First-principles data

When H_i near the interfaces of ZrO<sub>2</sub> with a SiO<sub>2</sub> interlayer on Si(001) (1.4 Å into amorphous SiO<sub>2</sub> from interface 2 = first SiO<sub>2</sub>/ZrO<sub>2</sub> boundary, +1 state bonded to 1 O, -1 state bonded to 3 Zr) is calculated with TASK (remark: one site in one model; shallow levels aren't counted; its depth differs with its charge), the equilibrium trap charge state with E<sub>F</sub> at E<sub>v</sub> of Si is 1 e and the charge state of lowest formation energy at the Si conduction band minimum is -1 e.

When an O vacancy with added 2 H near the interface of HfO2 on Si(001) (6.5 Å into the amorphous HfO2 from interface 1, the upper (001) face of Si against HfO2) is calculated with HISS (remark: one site in one model; shallow levels aren't counted), the equilibrium trap charge state with E<sub>F</sub> at E<sub>v</sub> of Si is 2 e and the charge state of lowest formation energy at the Si conduction band minimum is 0.00 e.

We ran HSE06 hybrid DFT on an N-vacancy–2H complex near the interface of a Si<sub>3</sub>N<sub>4</sub> overlayer on Si(001) (within non-crystalline Si<sub>3</sub>N<sub>4</sub>, 2.1 Å from interface no. 1) (remark: one site in one model; shallow levels aren't counted; includes a wider rearrangement of the stack; the defect moves or rebonds away from this site) and found that its equilibrium trap charge state with E<sub>F</sub> at E<sub>v</sub> of Si is 3 e and its charge state of lowest formation energy at the Si conduction band minimum is -1 e.

We ran HISS on oxygen vacancy (V_O) in the vicinity of the HfSiO<sub>4</sub>/Si(001) interface (lower Si(001) face, interface 2 with a-HfSiO<sub>4</sub>, site 2.9 Å into the HfSiO<sub>4</sub>, bonded to 3 Hf) (remark: one site in one model; shallow levels aren't counted; includes a wider rearrangement of the stack; a lower structure may be missing) and found that its equilibrium trap charge state with E<sub>F</sub> at E<sub>v</sub> of Si is 2 e and its charge state of lowest formation energy at the Si conduction band minimum is 0.00 e.

When a near-interface V_O plus F for SiO<sub>2</sub> on Si(001) (interface model 3) (within non-crystalline SiO<sub>2</sub>, 1.8 Å from interface no. 1) is calculated with HSE06 hybrid DFT (remark: one site in one model; shallow levels aren't counted; its depth differs with its charge), the equilibrium trap charge state with E<sub>F</sub> at E<sub>v</sub> of Si is 1 e and the charge state of lowest formation energy at the Si conduction band minimum is -1 e.

When Sb in the Si dangling-bond site backed by two Si and one O, near the interface between Al<sub>2</sub>O<sub>3</sub> and Si(001) (0.6 Å from the bottom Al<sub>2</sub>O<sub>3</sub>/Si(001) interface (interface 2), on the Si side) is calculated with HISS (remark: one site in one model; shallow levels aren't counted), the equilibrium trap charge state with E<sub>F</sub> at E<sub>v</sub> of Si is 0.00 e and the charge state of lowest formation energy at the Si conduction band minimum is -2 e.

We ran HSE06 hybrid DFT on a Si vacancy near the interface of Si2N2O on Si(001) (2.3 Å into the Si from interface 1, at a site bonded to 4 Si) (remark: one site in one model; shallow levels aren't counted; a nearby site is lower; a lower state of another sort isn't counted; includes a wider rearrangement of the stack) and found that its equilibrium trap charge state with E<sub>F</sub> at E<sub>v</sub> of Si is 2 e and its charge state of lowest formation energy at the Si conduction band minimum is 0.00 e.